compound, symmetry, system, theory, result
α-gallium mononitride, -, "nearest-neighbor F_N–Mn_Ga pair, charge +1, spin 5/2, about Cs symmetry, nucleus: Ga with 4 N at 1.92 to 1.96 Å, 3.12 Å from the atom with the most spin, mean of 2 alike", DD-PBE0 on HSE06 geometries, quadrupole coupling eQVzz/h of ⁶⁹Ga -6.71 MHz; net spin on the atom (in its Voronoi cell) 0.008 electrons
β-Ga2O3, C2/m, "Al on Ga's site next to Be on Ga's site, charge 0, spin 1/2, on the Ga site with 4 O at a mean 1.84 Å and the Ga site with 6 O at a mean 2.00 Å, about C1 symmetry, nucleus: Ga with 6 O at 1.92 to 2.08 Å, 2.08 Å from the atom with the most spin, the lower in isotropic coupling's size of 2 such", HSE06, quadrupole coupling eQVzz/h of ⁶⁹Ga 20.2 MHz; field-gradient asymmetry η 0.20; net spin on the atom (in its Voronoi cell) -0.007 electrons; net s spin on the atom (in its PAW sphere) -0.003 electrons; net p spin on the atom (in its PAW sphere) -0.006 electrons